DFT results

| Formula | Case | Theory | Remark | log10 of the hop rate (s⁻¹) for the lowest-barrier H jump between metal atoms, charge state -1, 100 °C | log10 of the hop rate (s⁻¹) for the lowest-barrier H jump between metal atoms, charge state -1, 250 °C | log10 of the hop rate (s⁻¹) for the lowest-barrier H jump between metal atoms, charge state -1, 400 °C |
|---|---|---|---|---|---|---|
| interstitial H in a-InGaZnO4 at a reduced density of 5.53 g/cm³ | mean over sites | DD-PBE0 + transition-state theory with r2SCAN prefactors | a learned potential made the glass; not checked against measurements; in r2SCAN it would probably ionise first at some sites | 1.4 | 4.7 | 6.6 |